Calculated properties

Task: estimate the r²SCAN result for Na4SeO5 in #2.
Answer: mean Bader charge on sodium atoms 0.87 e, mean Bader charge on selenium atoms 2.77 e and mean Bader charge on oxygen atoms -1.25 e

Q: What does r²SCAN give for K5V3O10 in #92?
A: The mean Bader charge on potassium atoms is 0.87 e, the mean Bader charge on vanadium atoms is 2.23 e and the mean Bader charge on oxygen atoms is -1.10 e.

Task: estimate the r2SCAN+U+rVV10 result for Ag2PbMnBr8 in #10.
Answer: mean Bader charge on silver atoms 0.62 e, mean Bader charge on lead atoms 1.21 e, mean Bader charge on manganese atoms 1.36 e and mean Bader charge on bromine atoms -0.48 e

Task: estimate the r²SCAN result for La2MgIn9 in #123.
Answer: mean Bader charge on lanthanum atoms 1.25 e, mean Bader charge on magnesium atoms 1.49 e and mean Bader charge on indium atoms -0.44 e

Q: What does r²SCAN give for Ir5In3 in #65?
A: The mean Bader charge on iridium atoms is -0.56 e and the mean Bader charge on indium atoms is 0.93 e.

Q: What does r²SCAN give for Ta2Ni2Ru in #127?
A: The mean Bader charge on tantalum atoms is 1.39 e, the mean Bader charge on nickel atoms is -0.99 e and the mean Bader charge on ruthenium atoms is -0.80 e.

Q: What does r²SCAN give for Li2Ag4InGa in #123?
A: The mean Bader charge on lithium atoms is 0.86 e, the mean Bader charge on silver atoms is -0.50 e, the mean Bader charge on indium atoms is 0.14 e and the mean Bader charge on gallium atoms is 0.12 e.

Task: estimate the r²SCAN result for HfTi3Al3 in #176.
Answer: mean Bader charge on hafnium atoms 0.66 e, mean Bader charge on titanium atoms 0.59 e and mean Bader charge on aluminum atoms -0.81 e